O vacancy near the interface of amorphous Al2O3 on monolayer WSe2, 2.5 Å into the amorphous Al2O3 from interface 2, at a site bonded to 3 Al by r²SCAN+rVV10 (remark: one site in one model; not converged with the cell's size; a lower structure may be missing; the same calculation in HSE06 missed its lab check) => E(+2/0) − Ev, 1L-WSe2 0.18 eV